Calculations on ZnHgTe₂ (P4/mmm, tetragonal) with r2SCAN yield a density of states within about 0.2 eV of the Fermi level of 0.402 states/eV per atom and a mean Fermi velocity of 7.854 10⁵ m/s.
With rVV10, we obtain for Sc₃RuIr₂P₃ (Amm2, orthorhombic) (+1% isotropic strain within the (010) plane) a density of states within about 0.2 eV of the Fermi level of 0.510 states/eV per atom.
With rSCAN, we obtain for Sr₂TiMoO₆ (I4/m, tetragonal) a density of states within about 0.2 eV of the Fermi level of 0.348 states/eV per atom and a spin polarisation near the Fermi level of 50.59 %.
With r2SCAN, we obtain for a 2D sheet of ReMoS₄ (uniaxial strain of -0.8% in the sheet plane, transverse to the shortest primitive vector) a density of states within about 0.2 eV of the Fermi level of 0.478 states/eV per atom.
Calculations on WMo3N4 (P-6m2) (-1.5% uniaxial strain along [0001]) with PBE yield a density of states within about 0.2 eV of the Fermi level of 0.364 states/eV per atom.
With PBEsol, we obtain for PtPdNi₂Si₄ (Pm, monoclinic) (biaxially strained by +2% in the (001) plane, cell otherwise fixed) a density of states within about 0.2 eV of the Fermi level of 0.299 states/eV per atom.
With r2SCAN, we obtain for LiLaZn₄Ge₄ (P4mm, tetragonal) a density of states within about 0.2 eV of the Fermi level of 0.167 states/eV per atom.
Calculations on L12 Pd₃Pt with r2SCAN yield a density of states within about 0.2 eV of the Fermi level of 1.840 states/eV per atom and a mean Fermi velocity of 2.756 10⁵ m/s.
Calculations on TiTaO₄ (I4̄m2, tetragonal) (at 12 gigapascals) with r2SCAN yield a density of states within about 0.2 eV of the Fermi level of 0.471 states/eV per atom.
With PBEsol, we obtain for kesterite-type Cu₂NiSnSe₄ (+1.5% isotropic strain within the (110) plane) a density of states within about 0.2 eV of the Fermi level of 0.705 states/eV per atom, an energy relative to the unstrained cell of 2.495 meV/atom and a mean in-plane stress, positive in tension of 1.277 GPa.
Calculations on Bi (P4/nmm) with PBE yield a density of states within about 0.2 eV of the Fermi level of 0.605 states/eV per atom and a mean Fermi velocity of 12.89 10⁵ m/s.
With PBE, we obtain for Ti2AlSn (P63/mmc) a density of states within about 0.2 eV of the Fermi level of 0.885 states/eV per atom.
Calculations on HfWN₂ (P6̄m2, hexagonal) (+1.2% isotropic strain within the (0001) plane) with PBEsol yield a density of states within about 0.2 eV of the Fermi level of 0.357 states/eV per atom and a mean Fermi velocity of 2.778 10⁵ m/s.
Calculations on a 2D sheet of Mo₃SnTe₈ (biaxially strained in plane by -1.2%) with PBE+D3(BJ) yield a density of states within about 0.2 eV of the Fermi level of 0.429 states/eV per atom, an energy relative to the unstrained cell of 3.177 meV/atom and a mean in-plane stress, positive in tension of -2.259 N/m.
With optB86b-vdW, we obtain for Li₂OsFeN₆ (R3̄, rhombohedral) (at 8 gigapascals) a density of states within about 0.2 eV of the Fermi level of 0.618 states/eV per atom, a spin polarisation near the Fermi level of 9.70 % and a largest spin moment on one atom of 0.337 μB.
With PBE, we obtain for ZrHf₂NbN₄ (Cmmm, orthorhombic) (uniaxial strain ε = -2.4% along [010]) a density of states within about 0.2 eV of the Fermi level of 0.361 states/eV per atom, an energy relative to the unstrained cell of 12.40 meV/atom and a uniaxial stress, positive in tension of -15.23 GPa.
With r2SCAN, we obtain for 1T-PdTe₂ (+2.4% isotropic strain within the (0001) plane) a density of states within about 0.2 eV of the Fermi level of 0.463 states/eV per atom, a mean Fermi velocity of 6.415 10⁵ m/s, an energy relative to the unstrained cell of 10.77 meV/atom and a mean in-plane stress, positive in tension of 2.837 GPa.
Calculations on Hf3ZrCN3 (R3m) with r2SCAN yield a density of states within about 0.2 eV of the Fermi level of 0.279 states/eV per atom.
With r2SCAN, we obtain for TiS₂ (P3̄m1, trigonal) (+1.5% isotropic strain within the (0001) plane) (remark: doubtful) a density of states within about 0.2 eV of the Fermi level of 0.071 states/eV per atom.
Calculations on YGa₂ (P6/mmm, hexagonal) with PBEsol yield a density of states within about 0.2 eV of the Fermi level of 0.413 states/eV per atom and a mean Fermi velocity of 6.384 10⁵ m/s.
Calculations on MnTe (Fm3̄m, cubic) with LDA (remark: not the ground state) yield a density of states within about 0.2 eV of the Fermi level of 0.899 states/eV per atom, a mean Fermi velocity of 4.916 10⁵ m/s, a spin polarisation near the Fermi level of -46.29 % and a largest spin moment on one atom of 3.450 μB. In the lab, MnTe (NiAs type, P63/mmc) shows an ordered moment of 5 μB (for Mn).
With r2SCAN+D3(BJ), we obtain for AuO₂F₆ (P1̄, triclinic) (+4.5% isotropic strain within the (001) plane) (remark: doubtful: the average over energy may be far from the value at the Fermi level itself, and can even change the other way) a density of states within about 0.2 eV of the Fermi level of 0.712 states/eV per atom.
Calculations on CsCl-type NiMn (uniaxial strain ε = -1.5% along [111]) with LDA yield a density of states within about 0.2 eV of the Fermi level of 0.730 states/eV per atom, a mean Fermi velocity of 3.673 10⁵ m/s, a spin polarisation near the Fermi level of -64.37 %, a largest spin moment on one atom of 3.560 μB and a uniaxial stress, positive in tension of -4.719 GPa.
Calculations on Sr2NiMoS6 (Fm-3m) with r2SCAN yield a density of states within about 0.2 eV of the Fermi level of 0.646 states/eV per atom.